(010)-oriented TmCd3 surface [Cmcm], terminated by 2 Cd over Tm; r2SCAN meta-GGA; displacement of surface cadmium atoms away from the middle of the slab: -0.09 Å